Computed values

| Crystal | Functional | Net magnetic moment [μB per atom] |
|---|---|---|
| chalcopyrite SnCdP2 | HSE06 | 0.00 |